Calculated properties

r2SCAN run on (111) V7Ge surface (Pm-3, cubic), outermost layer 3 V, subsurface Ge and, on the other side, outermost layer V, subsurface 3 V finished: average surface energy = 2.72 J m⁻², half the trace of the mean surface stress tensor (tensile positive) = 1.6 N/m
r2SCAN run on (010) ScFe4Si2 surface (Pnnm, orthorhombic), outermost layer Fe, subsurface Fe and Si and, on the other side, outermost layer Sc, subsurface Fe finished: average surface energy = 2.19 J m⁻², half the trace of the mean surface stress tensor (tensile positive) = 0.3 N/m
r2SCAN run on (001) Mg30CdZnO32 surface (P4/mmm, tetragonal), outermost layer Mg8O7, subsurface O and, on the other side, outermost layer Mg7CdO8, subsurface Mg8O7 finished: average surface energy = 1.00 J m⁻², surface LUMO depth below the bulk conduction band minimum = 1.26 eV, half the trace of the mean surface stress tensor (tensile positive) = 3.6 N/m
r2SCAN run on (101) LuNi2Si2 surface (I4/mmm, tetragonal), outermost layer Ni, subsurface Si and, on the other side, outermost layer Lu, subsurface Ni finished: average surface energy = 2.05 J m⁻², half the trace of the mean surface stress tensor (tensile positive) = 0.6 N/m
r2SCAN run on (100) HfTiCu2Si4 surface (P4mm, tetragonal), outermost layer TiCuSi2, subsurface HfCuSi2 and, on the other side, outermost layer HfCuSi2, subsurface TiCuSi2 finished: average surface energy = 2.12 J m⁻², half the trace of the mean surface stress tensor (tensile positive) = 1.4 N/m
r²SCAN+rVV10 run on (001) PrYbSe3 surface (Cmcm, orthorhombic), outermost layer Se, subsurface Yb and, on the other side, outermost layer PrSe, subsurface Se finished: average surface energy = 0.86 J m⁻², half the trace of the mean surface stress tensor (tensile positive) = -0.6 N/m
r2SCAN run on (001) Ca4PtZn3 surface (Pmm2, orthorhombic), outermost layer Ca, subsurface Zn finished: average surface energy = 0.49 J m⁻², half the trace of the mean surface stress tensor (tensile positive) = 0.1 N/m
r2SCAN run on C14 SrMg2 (P63/mmc), (10-11) surface, ending in 2 Mg over Mg and, on the other side, ending in Sr over Sr and Mg finished: average surface energy = 0.68 J m⁻², half the trace of the mean surface stress tensor (tensile positive) = 0.2 N/m
r²SCAN+rVV10 run on (001) CdSnSbAs surface (Cc, monoclinic), outermost layer SbAs, subsurface CdSn and, on the other side, outermost layer CdSn, subsurface SbAs finished: average surface energy = 0.77 J m⁻², half the trace of the mean surface stress tensor (tensile positive) = 0.7 N/m
r2SCAN run on (100) RuIrPdPt surface (P4mm, tetragonal), outermost layer IrPt, subsurface RuPd and, on the other side, outermost layer RuPd, subsurface IrPt finished: average surface energy = 2.64 J m⁻², half the trace of the mean surface stress tensor (tensile positive) = 2.3 N/m
r2SCAN run on (101) ordered W0.5Mo2.5Al surface (P-4m2, tetragonal), outermost layer half a plane of Al, subsurface WMo and, on the other side, outermost layer half a plane of Al, subsurface 2 Mo finished: average surface energy = 3.06 J m⁻², half the trace of the mean surface stress tensor (tensile positive) = 3.6 N/m
r2SCAN run on Ti3NbN4 (Pm-3m), (100) surface, ending in TiNbN2 over Ti2N2 and, on the other side, ending in Ti2N2 over TiNbN2 finished: average surface energy = 1.49 J m⁻², half the trace of the mean surface stress tensor (tensile positive) = 4.6 N/m
r2SCAN run on (100) Ca3YV4O12 surface (Pm, monoclinic), outermost layer 2 O, subsurface O and, on the other side, outermost layer 2 O, subsurface O, CaYV2, O, 2 O, 2 O and O finished: average surface energy = 1.31 J m⁻², half the trace of the mean surface stress tensor (tensile positive) = 0.2 N/m
r2SCAN run on LaRh6Ge4 (P-6m2), (10-10) surface, ending in La over 2 Rh and, on the other side, ending in Rh over 2 Ge finished: average surface energy = 1.92 J m⁻², half the trace of the mean surface stress tensor (tensile positive) = 2.2 N/m
r2SCAN run on (20-21) ZrFe6P4 surface (P-6m2, hexagonal), outermost layer P, subsurface 2 P and, on the other side, outermost layer FeP, subsurface Fe finished: average surface energy = 1.63 J m⁻², half the trace of the mean surface stress tensor (tensile positive) = 0.2 N/m
r2SCAN run on (0001) YAuIn surface (P-62m, hexagonal), outermost layer Au2In3, subsurface Y3Au and, on the other side, outermost layer Y3Au, subsurface Au2In3 finished: average surface energy = 1.28 J m⁻², half the trace of the mean surface stress tensor (tensile positive) = 1.2 N/m